{"compound": "AlRu4Ti5", "space_group": "P4/mmm", "system": "neutral Ti_Al center, 40-site supercell, all Δμ = 0 relative to the elemental phases", "method": "DFT-HSE06", "remark": "doubtful: it includes the strain energy of another functional's geometry", "E_f [eV]": -0.18}
{"compound": "NbHf2Ge", "space_group": "P4/mmm", "system": "neutral Ge_Hf center, 32-site supercell, all Δμ = 0 relative to the elemental phases", "method": "optB88-vdW", "remark": "doubtful: it includes the strain energy of another functional's geometry", "E_f [eV]": 1.01}
{"compound": "SnNiTi10Sb4", "space_group": "C2", "system": "neutral V_Ti center (6-fold site), 32-site supercell, all Δμ = 0 relative to the elemental phases", "method": "DFT-PBEsol", "E_f [eV]": 1.79}
{"compound": "Sn5Pd2Mg4", "space_group": "P2/m", "system": "neutral V_Mg center (next to 4 Pd), 33-site supercell, all Δμ = 0 relative to the elemental phases", "method": "DFT-PBEsol", "E_f [eV]": 1.59}